Relaxed structures from a DFT study of interstitial F in Al4Sb3As (P-43m)

They can include metastable forms and reference structures, such as a clean host or a free molecule. Learned potentials proposed many of the starting structures, and made any amorphous part.

A periodic cell (Al24As6FSb18, charge -1), relaxed in r2SCAN+rVV10 with forces of up to 0.22 eV/Å left:
49
Lattice="-6.0351 -6.0351 6.0351 -6.0351 6.0351 6.0351 -6.0351 0 -12.0703" pbc="T T T"
Sb -9.027 0.015 -9.064
Al -10.608 -1.398 -7.473
Al -7.486 1.448 -7.443
Sb -9.064 -2.929 -5.992
As -12.052 0.026 -6.004
As -5.998 0.025 -6.017
Sb -9.09 2.956 -5.992
Al -7.45 -1.4 -4.579
Al -10.604 -4.545 -4.536
Al -10.674 1.475 -4.484
Al -4.615 1.521 -4.542
Al -13.449 4.571 -4.542
Sb -12.093 -2.988 -2.981
Sb -9.007 0.03 -3.002
Sb -3.014 0.034 -3.019
Sb -12.214 2.916 -2.869
Al -10.523 -1.476 -1.46
Al -4.576 -1.434 -1.453
Al -7.426 1.515 -1.47
Al -16.614 -1.453 -1.442
Al -10.672 4.541 -1.44
Al -13.671 1.214 -1.17
Sb -8.998 -3.024 0.037
As -18.065 0.003 0.029
F -14.652 0.031 0.014
As -11.814 0.014 0.019
As -6.013 0.031 -0.009
Sb -9.004 3.063 0.003
Al -13.672 -1.178 1.211
Al -7.455 4.634 1.448
Al -7.445 -1.417 1.458
Al -10.504 1.49 1.494
Al -4.573 1.472 1.452
Sb -12.195 -2.882 2.905
Sb -6.011 -3.004 3.037
Sb -12.063 3.015 3.017
Sb -6.035 3.037 3.023
Sb -15.12 0.003 3.105
Sb -9.005 -0.004 3.072
Al -10.648 -1.484 4.545
Al -7.451 -4.603 4.611
Al -13.494 1.436 4.616
Al -7.453 1.468 4.621
Sb -9.045 -3.015 6.01
As -12.022 0.01 6.03
Sb -9.023 3.062 6.041
Al -7.479 -1.44 7.464
Al -10.603 1.483 7.462
Sb -9.061 0.005 8.994

A periodic cell (Al24As6FSb18, charge +1), relaxed in r2SCAN+rVV10 with forces of up to 0.20 eV/Å left:
49
Lattice="-6.0351 -6.0351 6.0351 -6.0351 6.0351 6.0351 -6.0351 0 -12.0703" pbc="T T T"
Al -7.479 1.431 -7.506
Sb -8.979 -2.958 -6.074
As -6.025 0.021 -6.064
Sb -9.039 2.981 -6.02
F -11.602 -5.177 -5.172
Al -7.443 -1.41 -4.605
Al -10.63 1.425 -4.594
Al -4.618 1.48 -4.637
Al -10.359 -4.266 -4.276
Sb -3.114 -0.069 -3.119
Sb -12.077 3.01 -3.052
Sb -6.067 -3.021 -3.017
Sb -9.053 -0.012 -3.036
Sb -6.043 3.014 -3.026
Sb -12.086 -2.885 -2.885
Al -4.638 -1.459 -1.459
Al -13.496 1.435 -1.451
Al -7.493 1.439 -1.475
Al -10.648 4.587 -1.46
Al -10.59 -1.365 -1.358
Sb -9.032 -3.023 -0.007
As -12.068 0.048 0.047
As -6.058 -0.007 -0.02
Sb -9.086 2.987 -0.041
Al -7.474 -1.462 1.437
Al -13.502 -1.444 1.431
Al -4.611 1.422 1.405
Al -7.522 4.553 1.388
Al -10.62 1.469 1.482
Sb -6.027 -3.035 3.011
Sb -9.056 -0.034 3.002
Sb -3.028 0.002 2.978
Sb -6.103 2.97 2.973
Sb -15.034 -0.034 3.07
Al -7.625 -4.593 4.421
Al -4.485 4.449 4.451
Al -10.613 -1.475 4.58
Al -4.583 -1.45 4.576
Al -13.486 1.426 4.619
Al -7.499 1.395 4.58
As -6.422 5.608 5.594
Sb -9.045 -3.051 6.035
As -12.071 -0.054 6.036
As -6.024 -0.009 6.016
Sb -9.157 2.915 5.971
Al -7.449 -1.463 7.45
Al -10.679 1.384 7.485
Al -7.635 4.429 7.465
Sb -9.023 0.002 9.011

A periodic cell (Al24As6FSb18, atomic moments summing to 0.5 μB), relaxed in r2SCAN+rVV10 with forces of up to 0.30 eV/Å left:
49
Lattice="-6.0351 -6.0351 6.0351 -6.0351 6.0351 6.0351 -6.0351 0 -12.0703" pbc="T T T"
Al -10.609 -1.463 -7.487
Al -7.415 1.337 -7.537
Sb -9.052 -3.025 -6.033
As -6.003 -0.045 -6.021
Sb -9.062 2.716 -6.036
Al -7.487 -1.458 -4.59
Al -4.631 1.481 -4.574
Al -10.641 -4.554 -4.543
Al -10.699 1.333 -4.531
Sb -12.111 -2.979 -3.005
Sb -6.031 -3.016 -3.004
Sb -9.044 -0.037 -2.987
Sb -3.031 0.016 -3.04
Sb -12.035 3.044 -3.017
Al -4.578 -1.423 -1.45
Al -13.514 1.463 -1.483
Al -7.459 1.476 -1.485
Al -10.628 -1.45 -1.42
Al -10.572 4.562 -1.398
Al -16.331 -1.201 -1.151
Sb -9.061 -3.019 0.019
F -15.072 -0.318 -0.023
As -6.034 0.024 -0.009
As -12.03 0.05 -0.025
Sb -8.984 3 0.051
Al -13.813 -1.237 1.171
Al -7.485 -1.426 1.435
Al -10.604 1.454 1.464
Al -4.606 1.472 1.472
Al -7.412 4.595 1.51
Sb -12.209 -2.927 2.886
Sb -6.038 -3.015 2.996
Sb -9.026 0.015 3.027
Sb -3.022 -0.036 2.98
Sb -15.116 0.037 3.093
Sb -5.884 3.104 3.146
Al -10.678 -1.444 4.515
Al -7.493 -4.581 4.566
Al -13.51 1.46 4.617
Al -7.434 1.48 4.572
Sb -9.112 -3.035 5.979
As -12.066 -0.001 6.027
As -6.061 -0.049 6.012
Sb -9.038 3.025 6.008
As -6.073 -5.982 6.065
Al -7.529 -1.474 7.425
Al -10.632 1.469 7.436
Al -7.469 4.58 7.46
Sb -9.03 0.04 8.953

A periodic cell (Al24As6FSb18, charge +1), relaxed in r2SCAN+rVV10 with forces of up to 0.38 eV/Å left:
49
Lattice="-6.0351 -6.0351 6.0351 -6.0351 6.0351 6.0351 -6.0351 0 -12.0703" pbc="T T T"
Sb -9.069 0.041 -9.024
Al -7.492 1.46 -7.476
Sb -9.074 3.119 -6.153
Sb -9.083 -3 -6.036
As -6.019 0.029 -6.036
Al -10.851 1.727 -4.812
Al -7.382 -1.534 -4.664
Al -10.643 -4.572 -4.585
Al -4.595 1.451 -4.552
F -9.644 1.11 -3.663
Sb -12.106 -3.004 -3.036
Sb -3.019 0.01 -3.02
Sb -6.093 2.998 -3.025
Sb -12.188 3.1 -3.013
Sb -8.682 -0.459 -2.605
Al -13.562 1.457 -1.461
Al -10.641 4.591 -1.477
Al -4.568 -1.425 -1.434
Al -10.75 -1.521 -1.34
Al -7.351 1.429 -1.293
Sb -9.031 -3.022 0.037
As -12.118 0.028 0.025
Sb -9.079 2.999 -0.036
As -5.934 -0.009 0.113
Al -1.518 -1.381 1.43
Al -10.604 1.431 1.441
Al -7.521 4.591 1.419
Al -13.578 -1.442 1.451
Al -7.46 -1.436 1.484
Al -4.557 1.513 1.51
Sb -6.035 -3.018 3.031
Sb -15.115 0.02 3.018
Sb -9.078 -0.02 3.015
Sb -12.027 2.991 3.045
Sb -6.087 3.044 3.01
Al -7.498 -4.568 4.59
Al -10.663 -1.456 4.579
Al -4.599 -1.423 4.577
Al -13.529 1.434 4.585
Al -7.519 1.452 4.565
As -6.062 -6.001 6.038
Sb -9.067 -2.996 6.027
As -12.092 0 6.026
As -6.069 0.008 6.013
Sb -9.06 3.029 6.023
Al -10.651 1.478 7.45
Al -7.522 -1.415 7.478
Sb -9.087 0.049 9.013
Al -10.683 -1.367 10.556

A periodic cell (Al24As6FSb18, charge +1), relaxed in r2SCAN+rVV10 with forces of up to 0.22 eV/Å left:
49
Lattice="-6.0351 -6.0351 6.0351 -6.0351 6.0351 6.0351 -6.0351 0 -12.0703" pbc="T T T"
Sb -9.029 0.013 -9.058
Al -10.585 -1.417 -7.451
Al -7.481 1.47 -7.476
Sb -9.034 -2.994 -6.011
As -6.051 0.002 -6.039
As -11.925 0.142 -6.024
Sb -8.999 3.081 -6.046
Al -10.599 -4.57 -4.586
Al -7.471 -1.437 -4.57
Al -4.616 1.432 -4.597
Al -10.521 1.552 -4.552
Al -13.502 4.588 -4.58
Al -13.213 -1.17 -4.388
Sb -3.06 -0.081 -3.069
Sb -6.11 2.988 -3.058
Sb -12.014 -3.021 -2.973
Sb -6.045 -3.025 -3.004
Sb -15.072 0.047 -2.972
Sb -9.048 -0.006 -3.008
Sb -12.055 3.038 -3.002
Al -4.608 -1.478 -1.428
Al -16.639 -1.439 -1.446
Al -10.593 -1.437 -1.407
Al -7.511 1.424 -1.433
Al -13.49 1.486 -1.408
Al -10.624 4.604 -1.437
Sb -9.066 -3.034 0.037
As -6.095 -0.059 0.011
As -18.092 -0.003 0.013
As -12.028 0.032 0.017
Sb -9.06 3.009 -0.008
Al -13.507 -1.383 1.427
Al -7.482 4.554 1.41
Al -7.521 -1.491 1.488
Al -4.7 1.348 1.513
Al -10.596 1.462 1.484
Sb -15.087 0.006 3.027
Sb -6.041 3.04 3.027
Sb -6.028 -2.998 3.063
Sb -9.027 0.006 3.064
Al -7.436 -4.721 4.484
Al -10.762 -1.371 4.494
Al -13.536 1.461 4.6
Al -7.463 1.475 4.636
Sb -9.482 -3.421 5.575
As -12.086 0.025 6.066
Sb -9.054 3.032 6.061
F -8.126 -2.076 6.533
Al -10.607 1.465 7.513

A periodic cell (Al24As6FSb18, atomic moments summing to 0.5 μB), relaxed in r2SCAN+rVV10 with forces of up to 0.24 eV/Å left:
49
Lattice="-6.0351 -6.0351 6.0351 -6.0351 6.0351 6.0351 -6.0351 0 -12.0703" pbc="T T T"
Sb -8.989 -0.027 -9.087
Al -10.566 -1.428 -7.483
Al -7.448 1.442 -7.506
As -6.013 -0.02 -6.076
Sb -9.014 -3.031 -6.036
As -12.02 -0.011 -6.025
Sb -9.024 2.978 -6.035
Al -10.622 -4.626 -4.643
Al -13.456 -1.469 -4.604
Al -7.443 -1.439 -4.6
Al -10.584 1.426 -4.568
Al -4.573 1.406 -4.631
Sb -6.008 2.965 -3.067
Sb -12.014 -3.044 -3.035
Sb -14.97 -0.03 -2.998
Sb -9.008 -0.006 -2.99
Sb -3.073 -0.045 -3.013
Sb -12.009 3.02 -3.005
Al -16.612 -1.484 -1.486
Al -10.573 -1.475 -1.44
Al -4.542 -1.531 -1.395
Al -13.442 1.446 -1.431
Al -7.434 1.467 -1.409
Al -10.538 4.583 -1.418
Sb -8.998 -3.055 -0.003
As -12.002 -0.01 0.001
As -5.987 -0.026 -0.027
Sb -8.916 3.09 0.097
Al -13.472 -1.463 1.414
Al -7.43 -1.445 1.422
Al -4.556 1.406 1.434
Al -10.547 1.459 1.422
Al -7.136 4.887 1.63
Sb -6.008 -2.967 3.032
Sb -15.08 -0.028 2.952
Sb -8.99 -0.008 2.992
Sb -6.023 2.905 3.032
Sb -12.018 3.018 2.978
Al -10.559 -1.508 4.481
Al -13.522 1.462 4.469
Al -7.483 -4.585 4.552
Al -7.493 1.425 4.654
As -12.026 -0.005 5.764
Sb -9.04 -3.024 6.043
As -6.023 6.002 5.979
Sb -9.11 2.882 6.173
Al -7.447 4.545 7.432
Al -10.814 1.193 7.622
F -12.001 -0.001 8.62

A periodic cell (Al24As6FSb18, charge -1), relaxed in r2SCAN+rVV10 with forces of up to 0.33 eV/Å left:
49
Lattice="-6.0351 -6.0351 6.0351 -6.0351 6.0351 6.0351 -6.0351 0 -12.0703" pbc="T T T"
Al -7.192 -1.151 -10.405
F -5.998 -0.083 -9.398
Al -10.618 -1.46 -7.464
Al -7.529 1.5 -7.506
As -6.061 0.023 -6.08
Sb -9.121 -3.06 -5.955
Sb -9.075 3.075 -6.018
Al -7.477 -1.447 -4.623
Al -10.627 1.445 -4.603
Al -4.61 1.456 -4.635
Al -10.768 -4.714 -4.494
Sb -3.037 0.028 -3.072
Sb -5.994 -2.968 -3.018
Sb -12.089 -2.944 -3.011
Sb -9.026 0.019 -3.048
Sb -12.078 2.923 -2.985
Al -10.609 -1.4 -1.465
Al -7.488 1.489 -1.469
Al -10.649 4.627 -1.542
Al -4.519 -1.44 -1.423
Al -13.561 1.45 -1.399
Sb -9.049 -2.982 -0.01
As -12.048 0.029 0.008
As -6.03 0.034 -0.046
Sb -9.055 3.077 -0.037
Al -13.49 -1.416 1.447
Al -7.475 -1.386 1.426
Al -10.597 1.495 1.438
Al -4.604 1.47 1.417
Al -7.467 4.632 1.413
Sb -12.051 -2.999 3
Sb -6.024 -2.966 2.965
Sb -15.008 0.038 3.028
Sb -3.097 0.041 3.037
Sb -9.035 0.055 3.023
Sb -6.049 3.036 2.974
Al -7.504 -4.529 4.483
Al -10.608 -1.415 4.572
Al -13.474 1.499 4.586
Al -7.506 1.539 4.619
Sb -9.039 -2.994 6.018
As -6.039 0.028 5.998
As -12.028 0.055 6.028
Sb -8.915 3.186 6.153
Al -10.555 1.538 7.435
Al -7.473 -1.396 7.46
Sb -9.047 0.035 9.019
Al -10.61 -1.435 10.546
As -12.064 0.061 11.869

A periodic cell (Al24As6FSb18, charge -1), relaxed in r2SCAN+rVV10 with forces of up to 0.15 eV/Å left:
49
Lattice="-6.0351 -6.0351 6.0351 -6.0351 6.0351 6.0351 -6.0351 0 -12.0703" pbc="T T T"
Al -7.527 1.464 -7.519
Sb -9.054 -3.004 -6.097
As -6.074 0.044 -6.074
Sb -9.09 3.036 -6.076
Al -10.631 -4.572 -4.662
Al -7.43 -1.495 -4.625
Al -10.634 1.433 -4.645
Al -4.642 1.499 -4.595
Sb -12.095 -3.042 -3.072
Sb -9.074 -0.051 -3.136
Sb -3.061 0.042 -3.025
Sb -12.066 3.003 -3.039
Sb -6.184 2.906 -2.945
Al -10.636 -1.459 -1.512
Al -4.639 -1.488 -1.536
Al -13.539 1.423 -1.481
Al -10.672 4.699 -1.53
Al -7.782 1.292 -1.241
As -12.124 -0.053 -0.06
Sb -9.071 -3.031 -0.041
As -6.035 -0.048 -0.022
F -9.105 0.35 -0.032
Sb -9.066 3.285 -0.044
Al -10.338 1.272 1.138
Al -13.519 -1.489 1.448
Al -7.514 -1.458 1.436
Al -4.612 1.425 1.403
Al -7.473 4.705 1.445
Sb -11.95 2.895 2.85
Sb -15.092 0.042 2.939
Sb -6.057 -3.044 2.993
Sb -3.038 -0.004 2.98
Sb -6.081 3.009 2.96
Sb -9.072 -0.053 3.064
Al -10.714 -1.495 4.55
Al -4.61 -1.454 4.539
Al -13.502 1.5 4.504
Al -4.623 4.581 4.529
Al -7.518 -4.578 4.58
Al -7.513 1.44 4.567
Sb -9.093 -3.009 6.016
As -6.054 -0.003 5.994
As -12.072 0.05 5.991
Sb -9.062 3.044 5.994
As -6.055 6.031 5.994
Al -7.502 -1.454 7.446
Al -10.619 1.467 7.439
Al -7.484 4.579 7.46
Sb -9.073 -0.003 9.005

A periodic cell (Al24As6FSb18, charge +1), relaxed in r2SCAN+rVV10 with forces of up to 0.32 eV/Å left:
49
Lattice="-6.0351 -6.0351 6.0351 -6.0351 6.0351 6.0351 -6.0351 0 -12.0703" pbc="T T T"
Al -10.573 -1.425 -7.471
Al -7.466 1.46 -7.484
Sb -9.031 -2.96 -5.98
As -6.043 -0.009 -6.045
As -11.978 0.08 -6.046
Sb -9.005 3.042 -6.049
As -12.005 5.991 -6.008
Al -10.583 -4.575 -4.586
Al -4.624 1.44 -4.609
Al -10.562 1.508 -4.579
Al -13.505 4.585 -4.582
Al -7.466 -1.409 -4.547
Al -13.298 -1.16 -4.367
Sb -6.129 2.989 -3.084
Sb -12.031 -3.022 -3.005
Sb -9.057 0.018 -2.996
Sb -3.059 -0.001 -3.005
Sb -12.047 3.038 -3.016
Sb -15.058 0.136 -2.9
Al -16.604 -1.454 -1.461
Al -4.607 -1.473 -1.424
Al -10.6 -1.448 -1.427
Al -13.454 1.54 -1.354
Al -7.51 1.452 -1.419
Al -10.614 4.6 -1.445
Sb -9.067 -3.057 0.008
As -6.127 -0.085 -0.004
As -12.027 0.018 0.016
Sb -9.058 3.038 0.022
Al -13.527 -1.393 1.411
Al -4.703 1.322 1.441
Al -7.481 4.599 1.442
Al -7.543 -1.506 1.471
Al -10.597 1.451 1.477
Sb -5.982 -2.994 3.007
Sb -15.073 0.01 3.03
Sb -2.999 0.023 2.994
Sb -12.066 3.014 3.022
Sb -6.005 3.044 2.987
Sb -9.024 0.002 3.053
Al -7.302 -4.701 4.512
Al -10.743 -1.422 4.464
Al -13.496 1.447 4.599
Al -7.436 1.478 4.591
Sb -9.403 -3.473 5.527
Sb -9.024 3.03 6.025
As -12.048 -0.003 6.056
F -8.535 -2.019 6.843
Al -10.57 1.455 7.476

A periodic cell (Al24As6FSb18, charge +1), relaxed in r2SCAN+rVV10 with forces of up to 0.33 eV/Å left:
49
Lattice="-6.0351 -6.0351 6.0351 -6.0351 6.0351 6.0351 -6.0351 0 -12.0703" pbc="T T T"
As -6.079 0.047 -12.002
Al -7.47 1.304 -7.604
Al -10.618 -1.511 -7.44
Sb -9.523 2.678 -6.532
Sb -9.026 -3.035 -5.988
As -6.03 0.001 -6.021
F -7.826 3.399 -5.35
Al -7.433 -1.474 -4.573
Al -10.729 1.334 -4.567
Al -4.546 1.439 -4.581
Al -10.592 -4.592 -4.542
Al -13.516 -1.541 -4.517
Sb -15.021 0.028 -3.007
Sb -8.995 0.021 -3.048
Sb -2.993 -0.034 -3.006
Sb -12.024 3.011 -2.986
Sb -12.023 -3.031 -2.94
Al -4.57 -1.462 -1.432
Al -10.543 -1.424 -1.426
Al -13.472 1.461 -1.396
Al -7.443 1.457 -1.436
Al -10.575 4.584 -1.407
Sb -9.011 -3.041 -0.002
As -6.037 -0.034 0.002
As -11.949 0.067 0.009
Sb -8.963 3.042 0.032
Al -7.445 -1.493 1.456
Al -4.585 1.365 1.457
Al -10.526 1.49 1.483
Al -7.397 4.584 1.497
Al -13.173 -1.324 1.639
Sb -3.027 -0.157 2.961
Sb -15.05 -0.05 3.004
Sb -9.012 -0.044 3.019
Sb -12.038 2.993 3.043
Sb -6.027 -3.054 3.051
Sb -5.971 2.937 3.101
Sb -11.893 -3.038 3.156
Al -7.509 -4.586 4.608
Al -13.483 1.406 4.599
Al -7.479 1.37 4.621
Al -10.514 -1.43 4.699
Sb -9.039 2.97 6.011
Sb -9.043 -3.07 6.125
As -6.089 -0.118 6.064
As -12.02 -0.004 6.075
Al -7.45 4.487 7.449
Al -10.595 1.454 7.508
Al -10.7 -1.235 10.594

A periodic cell (Al24As6FSb18, atomic moments summing to 0.5 μB), relaxed in r2SCAN+rVV10 with forces of up to 0.25 eV/Å left:
49
Lattice="-6.0351 -6.0351 6.0351 -6.0351 6.0351 6.0351 -6.0351 0 -12.0703" pbc="T T T"
Al -7.46 -1.408 -10.607
Sb -9.024 0.016 -9.037
Al -10.545 -1.472 -7.496
Al -7.464 1.487 -7.483
Sb -9.02 -3.022 -6.009
As -11.82 0.023 -6.013
As -6.029 0.02 -6.028
Sb -9.014 3.048 -6.011
Al -10.649 -4.537 -4.574
Al -7.467 -1.427 -4.567
Al -4.592 1.465 -4.573
Al -10.521 1.492 -4.522
Sb -12.173 -2.931 -3.094
Sb -6.028 -3.011 -2.989
Sb -9.014 0.002 -2.962
Sb -3.008 0.009 -3.026
Sb -12.069 3.016 -3.003
Sb -6.045 3.025 -2.996
Sb -15.118 0.005 -2.919
Al -10.666 -1.424 -1.471
Al -4.584 -1.403 -1.433
Al -13.503 1.446 -1.411
Al -7.475 1.468 -1.406
Al -10.625 4.603 -1.438
Sb -9.082 -3.022 -0.026
As -18.084 0.007 0.017
As -12.051 0.021 0.021
As -6.035 0.014 0.022
Sb -9.034 3.058 0.019
Al -7.494 -1.438 1.428
Al -10.612 1.486 1.445
Al -13.506 -1.402 1.474
Al -4.646 1.448 1.535
Al -7.426 4.582 1.493
Sb -6.067 -2.995 3.044
Sb -15.107 0.033 3.032
Sb -9.066 0 2.963
Sb -6.15 2.925 3.147
Al -7.477 -4.604 4.609
Al -10.593 -1.442 4.596
Al -13.5 1.432 4.62
Al -4.623 4.548 4.619
Al -7.636 1.224 4.855
F -8.639 0.025 6.04
Sb -9.077 -3.104 6.074
As -12.037 0.004 6.069
Sb -9.068 3.102 6.078
Al -7.669 -1.128 7.208
Al -10.598 1.485 7.53

A periodic cell (Al24As6FSb18, atomic moments summing to 0.5 μB), relaxed in r2SCAN+rVV10 with forces of up to 0.41 eV/Å left:
49
Lattice="-6.0351 -6.0351 6.0351 -6.0351 6.0351 6.0351 -6.0351 0 -12.0703" pbc="T T T"
Al -7.493 1.416 -7.504
Sb -9.1 -2.948 -6.024
As -6.06 -0.008 -6.03
Sb -9.096 2.887 -6.015
Al -10.616 -4.65 -4.664
Al -7.515 -1.419 -4.575
Al -4.631 1.455 -4.592
Al -10.704 1.418 -4.534
Sb -12.076 -3.052 -3.038
Sb -6.082 -3.026 -3.013
Sb -9.093 -0.005 -2.985
Sb -3.073 -0.011 -3.042
Sb -6.07 3.015 -3.012
Sb -12.159 2.954 -2.939
Al -10.682 -1.454 -1.439
Al -4.633 -1.435 -1.447
Al -13.721 1.331 -1.377
Al -7.509 1.446 -1.431
Al -10.668 4.553 -1.421
Al -16.398 -1.12 -1.155
F -15.296 0.009 -0.17
Sb -9.098 -3.011 0.007
As -12.115 -0.023 0.014
As -6.072 0.003 0.021
As -0.165 0.008 0.033
Sb -9.053 3.003 0.045
Al -13.595 -1.465 1.44
Al -10.667 1.434 1.448
Al -7.514 -1.454 1.458
Al -1.501 -1.491 1.491
Al -4.62 1.468 1.464
Al -7.465 4.606 1.48
Sb -6.068 -3.036 3.022
Sb -15.149 -0.032 3.046
Sb -9.053 0.027 3.021
Sb -3.056 -0.006 3.008
Sb -5.951 3.1 3.095
Al -7.559 -4.6 4.562
Al -10.652 -1.429 4.57
Al -4.626 -1.425 4.576
Al -13.591 1.443 4.581
Al -7.473 1.487 4.599
Sb -9.104 -3.032 6.001
As -12.128 0.003 5.998
As -6.069 -0.008 6.027
Sb -9.09 3.025 6.021
Al -7.484 -1.506 7.421
Al -10.7 1.465 7.41
Sb -9.09 -0.012 8.857

A periodic cell (Al24As6FSb18, charge -1), relaxed in r2SCAN+rVV10 with forces of up to 0.17 eV/Å left:
49
Lattice="-6.0351 -6.0351 6.0351 -6.0351 6.0351 6.0351 -6.0351 0 -12.0703" pbc="T T T"
Al -7.355 -1.192 -10.328
F -6.413 -0.028 -9.038
Al -7.365 1.172 -7.793
Al -10.628 4.528 -7.451
Sb -8.95 2.886 -6.201
Sb -9.059 -3.009 -6.071
As -6.05 -0.03 -6.012
Al -10.609 1.451 -4.697
Al -10.654 -4.557 -4.616
Al -7.501 -1.462 -4.586
Al -4.644 1.454 -4.592
Sb -12.099 -2.947 -3.067
Sb -9.107 -0.008 -3.062
Sb -6.062 -3.033 -3.002
Sb -3.103 -0.018 -3.021
Sb -12.063 2.91 -3.044
Sb -6.094 3.027 -3.03
Al -10.67 -1.426 -1.455
Al -13.549 1.41 -1.472
Al -7.544 1.434 -1.486
Al -10.677 4.552 -1.472
Al -4.588 -1.507 -1.397
As -6.114 -0.022 -0.053
Sb -9.101 -3.028 -0.026
As -12.119 -0.011 0.011
Sb -9.071 3.017 -0.011
Al -13.602 -1.5 1.389
Al -7.54 -1.447 1.436
Al -10.662 1.453 1.432
Al -4.751 1.488 1.387
Al -7.529 4.617 1.441
Sb -6.122 -3.058 2.997
Sb -15.133 -0.027 2.981
Sb -9.102 0.008 3.018
Sb -3.341 -0.006 2.996
Sb -6.119 3.048 3.025
Al -7.541 -4.632 4.573
Al -10.67 -1.454 4.584
Al -4.731 -1.501 4.622
Al -13.562 1.414 4.562
Al -7.581 1.498 4.615
As -6.046 -6.03 5.997
Sb -9.102 -3.036 6.028
As -12.095 0.017 6.033
As -6.126 0.012 6.021
Sb -8.962 3.142 6.174
Al -10.622 1.503 7.44
Al -7.561 -1.415 7.472
Sb -9.142 -0.004 9.051

A periodic cell (Al24As6FSb18, charge -1), relaxed in r2SCAN+rVV10 with forces of up to 0.20 eV/Å left:
49
Lattice="-6.0351 -6.0351 6.0351 -6.0351 6.0351 6.0351 -6.0351 0 -12.0703" pbc="T T T"
Sb -9.01 -0.043 -9.082
Al -7.448 1.432 -7.539
Al -10.517 -1.496 -7.439
As -5.98 0.01 -6.129
Sb -9.003 2.988 -6.049
Sb -8.863 -2.884 -5.888
Al -10.5 -4.558 -4.637
Al -13.465 -1.444 -4.593
Al -10.614 1.424 -4.62
Al -4.555 1.366 -4.563
Al -7.136 -1.253 -4.298
F -5.958 -0.298 -3.168
Sb -12.02 -3.05 -3.063
Sb -12.073 2.98 -3.056
Sb -15.037 0.009 -3.019
Sb -9.1 -0.006 -3.005
Sb -2.875 -0.002 -3.014
Al -4.722 -1.371 -1.682
Al -16.606 -1.464 -1.463
Al -7.489 1.436 -1.456
Al -10.614 4.543 -1.491
Al -10.6 -1.505 -1.448
Al -13.522 1.485 -1.401
Sb -9.02 -3.053 0.025
As -18.02 -0.007 0.006
As -12.048 -0.041 -0.039
As -6.018 -0.009 -0.005
Sb -9.033 3.022 0.013
Al -13.464 -1.473 1.438
Al -7.403 -1.493 1.441
Al -10.557 1.344 1.404
Al -4.541 1.405 1.425
Al -7.406 4.544 1.461
Sb -12.033 -3.041 3.014
Sb -5.932 -3.034 3.025
Sb -15.067 -0.056 2.998
Sb -8.977 -0.054 3.003
Sb -12.045 2.752 3.032
Sb -5.974 2.963 3.023
Al -7.377 -4.583 4.605
Al -10.575 -1.475 4.572
Al -13.527 1.333 4.65
Al -7.482 1.455 4.599
Sb -9.095 3.102 5.917
Sb -9 -3.034 6.033
As -6.004 -0.019 5.995
As -11.998 -0.049 6.058
Al -10.534 1.462 7.438
Al -7.454 4.555 7.423

A periodic cell (Al24As6FSb18, charge -1), relaxed in r2SCAN+rVV10 with forces of up to 0.12 eV/Å left:
49
Lattice="-6.0351 -6.0351 6.0351 -6.0351 6.0351 6.0351 -6.0351 0 -12.0703" pbc="T T T"
Al -10.605 -1.453 -7.485
Al -7.432 1.345 -7.532
Sb -9.053 -3.029 -6.033
As -6.01 -0.031 -6.014
Sb -9.054 2.734 -6.03
Al -7.492 -1.456 -4.59
Al -10.644 -4.568 -4.545
Al -10.678 1.343 -4.534
Al -4.647 1.495 -4.543
Sb -12.101 -2.982 -3.004
Sb -6.033 -3.014 -3.007
Sb -9.039 -0.03 -2.976
Sb -3.029 0.008 -3.046
Sb -12.051 3.045 -3.029
Al -13.508 1.454 -1.483
Al -7.436 1.503 -1.498
Al -10.62 -1.456 -1.412
Al -4.581 -1.42 -1.444
Al -10.592 4.563 -1.403
Al -16.328 -1.261 -1.161
Sb -9.057 -3.028 0.033
F -15.076 -0.344 -0.022
As -12.038 0.038 -0.017
As -6.033 0.039 -0.005
Sb -9.006 3.003 0.031
Al -13.815 -1.285 1.177
Al -7.482 -1.422 1.435
Al -10.603 1.447 1.461
Al -4.634 1.506 1.492
Al -7.429 4.56 1.495
Sb -12.21 -2.871 2.886
Sb -6.032 -3.01 3.002
Sb -9.031 0.011 3.037
Sb -3.028 -0.026 2.966
Sb -15.111 0.027 3.091
Sb -5.877 3.174 3.152
Al -10.662 -1.47 4.537
Al -7.412 1.501 4.532
Al -7.491 -4.59 4.566
Al -13.507 1.454 4.62
Sb -9.093 -3.038 5.995
As -12.069 -0.014 6.029
As -6.057 -0.03 6.007
Sb -9.043 3.01 5.992
As -6.063 -5.995 6.053
Al -7.512 -1.471 7.426
Al -10.635 1.461 7.436
Al -7.48 4.577 7.444
Sb -9.031 0.033 8.958
